First-principles data

crystal  system  theory  remark  bromine–host closest-approach distance [angstrom]  number of nearest neighbors of Br
an extra Br atom in amorphous TiSi  mean over cells, at the most stable site  r2SCAN  a most stable site has a host atom moved to another place, and a lower one may have been missed; a learned potential made the glass  2.53  6